Simulation summary

1. diamond cubic silicon in Fd-3m, no. 227, O_i-Pt_Si complex, charge +1, Cs symmetry, local vibrational mode: the highest of 2, an asymmetric Si-O-Si stretch: DFT-r2SCAN harmonic wavenumber shift Δν on substituting ¹⁸O for ¹⁶O at the defect's oxygen site -51.5 cm^-1
2. a-InGaZnO4 (cooling rate 270 K/ps), In atom (neighbours O at 2.13, 2.14, 2.15, 2.17, 2.23 and 2.51 Å; nearest metal Zn at 2.99 Å; 3.74 Å from the defect) at an O vacancy (charge +1; the missing O was bonded to 2 In, 1 Ga and 1 Zn; nearest metals Ga at 1.9 Å, Zn at 2.0 Å, In at 2.2 Å, In at 2.3 Å and Ga at 3.7 Å): LAK on r2SCAN geometries (remark: not checked against measurements; a learned potential made the glass; it may ionize in a larger cell; the isotropic part lacks core polarization; this form is never the stable one in HSE06) a_iso(¹¹⁵In) 164 MHz, ¹¹⁵In A-tensor principal value (smallest by absolute value) 162 MHz, principal ¹¹⁵In hyperfine coupling constant of intermediate magnitude 163 MHz, principal hyperfine parameter Aii of ¹¹⁵In (largest in magnitude) 168 MHz
3. gaseous TaFCl2, name: dichlorofluorotantalum: PBE0-D3(BJ)//ωB97X-D3(BJ) (remark: not checked against measurements; a ground state's spin is unsure) IP_vert 7.83 eV, adiabatic ionisation energy 7.70 eV, VEA 1.00 eV, adiabatic electron affinity Eea 1.13 eV
4. corundum (aluminium oxide), Ga_Al defect, zero net charge: DFT-r2SCAN Ga–O distance to the 3 nearest O neighbors 1.90 angstrom, radial force constant kr between Ga and each of its 3 nearest O neighbours 9.1 eV/Å², Ga–O distance (4th to 6th nearest O atoms) 2.05 angstrom, bond-stretching force constant k between Ga and its 4th through 6th closest O atoms 2.3 eV/Å²
5. gaseous BMe(OEt), name: ethoxo(methyl)boron: binary-encounter-Bethe (BEB) theory on Hartree-Fock orbitals with an ωB97M-V threshold (remark: not checked against measurements) electron-impact total ionization cross section (TICS) at 50 eV 10.7 Å², electron-impact total ionization cross section (TICS) at 70 eV 11.5 Å², electron-impact total ionization cross section (TICS) at 100 eV 11.3 Å², electron-impact total ionization cross section (TICS) at 200 eV 9.09 Å², electron-impact total ionization cross section (TICS) at 500 eV 5.38 Å², electron-impact total ionization cross section (TICS) at 1000 eV 3.27 Å²
6. gas-phase oxidative addition Mo(CH2CHCH2)Cp(CO) + Si2H6 → Mo(CH2CHCH2)(SiH3)2Cp(CO): r2SCAN-D4//ωB97X-D3(BJ) (remark: the same calculation in ωB97M-V missed its lab check on activation energies; part of the path wasn't followed, so the barrier may be higher) H(TS) − ΣH(isolated starting reactants) at 298 K for step 2 of 2 on the singlet path -116.7 kJ/mol
7. interstitial O in amorphous In-Ga-Zn oxide (In:Ga:Zn = 5:1:6), at a site where it rests at charge 0 as a peroxide ion, with O bonded to Ga at 1.88 Å, Zn at 1.98 Å, and O bonded to Zn at 1.98 Å, Zn at 2.01 Å: DFT-HSE06 (remark: a learned potential made the glass; not checked against measurements, and a related check on crystals missed; a single hole may be bound too weakly; one site in one model; includes a lasting rearrangement of the glass) E_CBM - E(0/−) 0.19 eV, E_CBM - E(−/2−) 1.12 eV, E(0/−) - E_VBM 1.89 eV, E(−/2−) - E_VBM 0.96 eV
8. O vacancy with 2 added H atoms near the amorphous Al2O3/amorphous InGaZnO4 interface, within non-crystalline InGaZnO4, 1.5 Å from interface no. 1: DFT-r2SCAN (remark: one site in one model; a metastable level in HSE06; the glass itself may hold the carrier; the passivant doesn't stay bonded at the defect; the same calculation in HSE06 missed its lab check) thermodynamic transition level ε(+3/+2) relative to the valence band maximum of amorphous InGaZnO4 0.27 eV
9. amorphous Si3N4 with 4.3 NH2 and 4.3 NH per nm², carrying the product of RuO4 → RuO4* (with new covalent bonds), H2 adsorbed, 1.16 nm² cell: transition-state theory on r2SCAN+rVV10 (remark: not checked against measurements; one patch of a glass that a learned potential made; the precursor's own reaction is doubtful; the slab has a lower form) log₁₀ of the Arrhenius prefactor for desorption of the intact molecule, in s⁻¹, at 250 °C 12.9, log10 k_des (k_des in s⁻¹) for desorption of the intact molecule at 150 °C 12.9, log10 k_des (k_des in s⁻¹) for desorption of the intact molecule at 250 °C 12.9, log10 k_des (k_des in s⁻¹) for desorption of the intact molecule at 350 °C 12.9, log10 k_des (k_des in s⁻¹) for desorption of the intact molecule at 450 °C 12.9
10. monoclinic P21/c HfO2, lattice-matched to the polar phase's (111) plane under +2% biaxial strain, in its own preferred orientation by energy: r2SCAN+rVV10 (remark: not checked against measurements) energy relative to the polar orthorhombic Pca2_1 film -14.7 meV per formula unit
11. Ruddlesden–Popper (RP) compound Sr5Ti4O13, (001) film at +1% biaxial strain, space group Cmc21: r2SCAN+rVV10 (remark: not checked against measurements; its symmetry isn't settled) effective number of nearest neighbors around Ti 5.9, largest titanium shift from the ideal position 0.09 angstrom, largest oxygen shift from the ideal position 0.06 angstrom
12. Al3V in I4/mmm, interstitial V, V-V dumbbell on V's site, lowest such form found, D022 structure: PBEsol + dilute-defect thermodynamics with r2SCAN vibrations (remark: not checked against measurements) base-10 logarithm of the equilibrium number of defects per lattice site at 400 °C in the stoichiometric compound -32.1, base-10 logarithm of the equilibrium number of defects per lattice site at 400 °C in off-stoichiometric material with 0.2 at.% excess aluminum -38.5, base-10 logarithm of the equilibrium number of defects per lattice site at 400 °C in off-stoichiometric material with 0.2 at.% excess vanadium -27.4
13. α-cristobalite SiO2(101) with 4.9 single silanols per nm², N atom (in a molecule with no bond to the surface; bonded to 2 C and Si; one of 2 alike) of intact adsorbed SiH(NMe2)3, coverage 0.61 per nm²: HSE06 ΔSCF on r2SCAN+rVV10 geometries (remark: not checked against measurements) EB(N 1s) − EB(N 1s, N bonded to 2 C and Si in gas-phase SiH(NMe2)3) 0.00 eV
14. rhombohedral La3Pd4 intermetallic in R-3, no. 148, geometry optimized at the r²SCAN level: LAK a-axis ρ₀λ figure of merit in the constant-mean-free-path approximation 33.2 ×10⁻¹⁶ Ω m², ρ₀λ product along c (constant mean free path approximation) 16.8 ×10⁻¹⁶ Ω m², product of bulk resistivity and electron mean free path ρ0λ (constant λ, conductivity averaged over directions) 25.1 ×10⁻¹⁶ Ω m²
15. amorphous In-Ga-Zn oxide (In:Ga:Zn = 1:4:1), O atom (bonded to 3 Ga; 2.84 Å from the defect) at an O vacancy holding one H (charge +1; as H on metal; the missing O was bonded to 3 Ga; nearest metals Ga at 1.8 Å, Ga at 2.0 Å, Ga at 2.1 Å, Ga at 2.8 Å and Ga at 3.4 Å): DFT-r2SCAN (remark: not checked against measurements; a learned potential made the glass; without the cell's charged background, about 0.2 eV higher per unit of positive charge; with the core hole its sign may differ) ΔEB(O 1s, initial state) with respect to the pristine-film O average 0.20 eV, ΔEB(O 1s, initial state) with respect to the same site in the defect-free cell -0.03 eV
16. aqueous-phase [Zr(C2H5O2)(OH)3(H2O)], distorted octahedral, singlet, ligand bound by 1 alcohol O and 1 alcohol OH, protonated at coordinated alcohol O; ligand, in any protonation state: ethylene glycol: B3LYP-D4/C-PCM with no outer waters harmonic wavenumber of the highest-frequency mode 3845 cm^-1